Q: What does DFT-r2SCAN give for platinum diffusion via vacancies in AlMo₃ in Pm-3n (replacing molybdenum, with a molybdenum-site vacancy as its partner) (remark: not checked against measurements)?
A: The E_b(solute–vacancy), with E_b > 0 for attraction is 0.99 eV.

Task: estimate the optB86b-vdW on r2SCAN geometries result for tantalum diffusion via vacancies in NbC in Fm-3m (replacing niobium, with a niobium-site vacancy as its partner) (remark: not checked against measurements).
Answer: E_b(solute–vacancy), with E_b > 0 for attraction 0.04 eV

Task: estimate the PBEsol on r2SCAN geometries result for Re migration by the vacancy mechanism in MoC in P-6m2 (on Mo's site, paired with a vacancy of Mo) (remark: not checked against measurements; a structure wasn't relaxed in its final electronic state).
Answer: E_b(solute–vacancy), with E_b > 0 for attraction 0.07 eV

Q: What does PBEsol on r2SCAN geometries give for tin diffusion via vacancies in HfN in Fm-3m (replacing nitrogen, with a nitrogen-site vacancy as its partner) (remark: not checked against measurements)?
A: The E_b(solute–vacancy), with E_b > 0 for attraction is 0.30 eV.